Simulation summary

Crystal & Theory & Remark & ΔE of reaction with adsorbates at infinite separation [eV] \\
\hline
the reaction BH3* + F* → BH2* + HF* on Mo(321) & RPBE//rev-vdW-DF2 & not checked against measurements & 1.39 \\
the reaction cyclo[CCHCH2CH(O)CHCH]* + O* → cyclo[CCHCHCH(O)CHCH]* + OH* on Ru(10-15) & r2SCAN+rVV10//rev-vdW-DF2 & not checked against measurements & -0.14 \\